Ge(111), with one H on each top Ge atom by HSE06 ΔSCF on r²SCAN+rVV10 geometries (remark: a 3p hole stands in for the 3d one) → EB(Ge 3d5/2) (interior site ~4 Å deep, E_vac = 0, calibrated to one experimental line) 33.82 eV